First-principles data

At the DFT-PBEsol level, LiRhAl₂ (space group Fm-3m, No. 225) shows a density of states within about 0.4 eV of the Fermi energy of 0.372 states/eV per atom.
According to DFT (r2SCAN), pyrite-type palladium diarsenide has a ρ of 7.774 g/cm³, a ⟨dNN⟩ of 2.454 Å, an a-axis lattice constant of 6.027 Å and a mean nearest-neighbour (NN) distance of palladium for a coordination number of 6 of 2.517 Å. In the lab, it shows a density of 7.94 g/cm³ (pyrite, 298 K) and a = 5.983 Å (pyrite, powder, Debye-Scherrer X-ray diffraction).
At the DFT-PBE level, a Nb substitutional on Ti in ordered Hf₀.₅Ti₀.₅O₂ (space group Pmma, No. 51) (1 in 4) (remark: doubtful) shows a net spin magnetisation per cell of 0.228 Bohr magnetons and a maximum local spin moment of 0.218 Bohr magnetons.
At the revPBE level, B27-titanium monoboride shows a computed bandgap of 0.00 eV. Experiment gives TiB (Pnma) a band gap of 0 eV (a metal, no gap).